Calculated properties

PBEsol gives MgZnO2 (Cm) (Cm order with 44% unlike pairs) an energy relative to the Cm ordering with 56% unlike pairs of 1.258 meV per atom. MACE-MPA-0 (machine-learned potential) gives Hg4SSeTe2 (P2/m) a Voigt–Reuss–Hill shear modulus of 13.31 GPa and an E_Hill of 36.77 GPa.